Simulation summary

BiIn₅Au₆ (#155), +4.5% [11̄00] uniaxial strain
functional: PET-OMAD-S (machine-learned potential)
strain energy E_s: 2.869 meV per atom
uniaxial stress (tension positive): 0.914 GPa

CaYCo2Al (Imm2)
functional: r2SCAN
mean atomic volume: 18.6 Å³/atom

TaZrSrBaO₆ (#129), strained +0.75% in shear between [001] and [110]
functional: r2SCAN
remark: doubtful: the cell may not be fully relaxed
shortest Ba–neighbor distance in the first coordination shell: 2.909 Å

LiTaO2 (P63/mmc)
functional: PBEsol
calculated E_gap: 1.91 eV

SnZn₂Au (#123), with the lattice vectors of AuZn₂Ag
functional: PET-MAD-S 1.6 (machine-learned potential)
c11: 157.2 GPa
c12: 180.8 GPa
c13: 145.6 GPa
c33: 124.8 GPa
c44: 4.84 GPa

Ag₂USi₂ (#139)
functional: TASK
magnetic moment: 0.58 μB per atom

Sn₂PbMgTe₄ (#74), Imma-ordered, unlike-pair fraction 46%
functional: PBEsol
energy difference ΔE with respect to the P2/m ordered configuration: 0.051 meV per atom

Sn₅Se₄Te (#139)
functional: MACE-MPA-0 (machine-learned potential)
mean atomic volume: 28.7 Å³/atom